When a surface Hf atom (bonded to 2 O and 5 F; 1.9 Å below the adsorbate-free surface's top heavy atom) beside intact adsorbed HfCl4 on F-terminated amorphous HfO₂ (6.7 F nm⁻²) (coverage 0.84 per nm²) is calculated with PBEsol ΔSCF on r2SCAN+rVV10 geometries (remark: its lab check passed, but had no case like this; one small patch, and a learned potential made the glass; the surface is metastable, as it has a lower form; its calibration, in a metal, may not carry over; a bond of the surface opens; less sure for a transition metal in a compound), the binding energy Eb of the hafnium 4f7/2 level with respect to the vacuum level of the surface without adsorbates (calibrated to one measured line) is 23.05 eV.